Calculated properties

r2SCAN meta-GGA predicts that cubic La₅Ru₃Ge₂ (I2₁3) has an ωp of 1.72 eV, a vF,rms of 1.58 ×10⁵ m/s and a bulk resistivity × electron mean free path of 30.1 ×10⁻¹⁶ Ω m².
r2SCAN meta-GGA gives tetragonal Ti₄BiSb (I4mm) an imaginary dielectric function ε2 (interband only) at 3 eV of 13 and an imaginary dielectric function ε2 (interband only) at 5 eV of 11.
r2SCAN meta-GGA gives monoclinic AgIr₄S₈ (C2/m) an Ag 4d projected DOS at the Fermi level (states/eV per Ag atom) of 0.009, an Ir 5d projected DOS at the Fermi level (states/eV per Ir atom) of 0.38 and a S 3p projected DOS at the Fermi level (states/eV per S atom) of 0.31.
r²SCAN+rVV10 predicts that orthorhombic Y₅Ge₂Sb₂ (Cmce) has an Y 4d projected DOS at the Fermi level (states/eV per Y atom) of 1.23, a Ge 4s projected DOS at the Fermi level (states/eV per Ge atom) of 0.005, a Ge 4p projected DOS at the Fermi level (states/eV per Ge atom) of 0.087, a Sb 5s projected DOS at the Fermi level (states/eV per Sb atom) of 0.009 and a Sb 5p projected DOS at the Fermi level (states/eV per Sb atom) of 0.070.